1. methylated amorphous SiO₂ with 2.8 Si-CH₃/nm² and 1.4 OH/nm² (model of SiOCH), reaction O-H* + Ru(acac)2(CO)2 → O-Ru(acac)(CO)2* + Hacac (Ru(acac)2(CO)2 = bis(acetylacetonato)dicarbonylruthenium) at a full inhibitor layer of (dimethylamino)trimethylsilane (bound by SiMe3(NMe2) + H* → SiC3H9* + C2H7N; 0.7 per nm²), 10 Pa gas pressure, 1.45 nm² cell: transition-state theory on r2SCAN+rVV10 (remark: not checked against measurements; from a constrained structure, not a true saddle; one patch of a glass that a learned potential made; the slab may have a lower form; the top may be a constrained point on the way into the layer; with estimated vibrations) log10 of the net rate per site in s⁻¹, ignoring competing reactions (150 °C) -18.5, log10 of the net rate per site in s⁻¹, ignoring competing reactions (250 °C) -15.5, log10 of the net rate per site in s⁻¹, ignoring competing reactions (350 °C) -13.5
2. a-Si₃N₄ surface bearing 4.3 NH₂ groups and 4.3 NH groups per nm², reaction N-H* + HfCl4 → N-HfCl3* + HCl at a full inhibitor layer of benzenethiol (bound by PhSH + NH2* → C6H5S* + NH3; 3.4 per nm²), less one molecule per cell,, 10 Pa gas pressure, 1.16 nm² cell: transition-state theory on rev-vdW-DF2//r2SCAN+rVV10 (remark: not checked against measurements; its edge-sharing tetrahedra may be unusually reactive; one patch of a glass that a learned potential made; the slab has a lower form; with estimated vibrations) log10 of the net rate per site in s⁻¹, ignoring competing reactions (150 °C) -5.8, log10 of the net rate per site in s⁻¹, ignoring competing reactions (250 °C) -5.0, log10 of the net rate per site in s⁻¹, ignoring competing reactions (350 °C) -4.4